* orthorhombic magnesium lead tin selenide MgPb₂Sn₂Se₅ [Imm2, no. 44]: hybrid DFT (HSE06) calculated band gap 0.41 eV
* TaIrAl [Imma]: DFT-PBEsol calculated band gap 0.00 eV
* orthorhombic Nb-Co-Mo compound NbCoMo₄ [Cmm2, no. 35]: MS0 calculated band gap 0.00 eV
* D03-ordered triiron aluminide, +2.4% biaxial strain in the (111) plane: DFT (LDA) calculated band gap 0.00 eV [lab value: unstrained Fe3Al (Fm-3m): band gap 0 eV (metallic, no gap)]